First-principles data

Compound	System	Method	Remark	Core-level Zr 3d binding-energy shift (relative to the mean line inside the amorphous ZrO2 without the defect) [eV]
a-ZrO2 on a-Al2O3	Zr atom (bonded to 5 O at 2.01 to 2.19 Å and 1 Al at 3.15 Å; 2.1 Å from the defect's centre; 1.0 Å into the amorphous ZrO2 from the interface) at an O vacancy (charge 0; 0.1 Å into the amorphous Al2O3 from the interface) in a stack	r2SCAN ΔSCF on HSE06 geometries	atoms' shifts narrowly missed their lab check; one small model of the interface	-0.56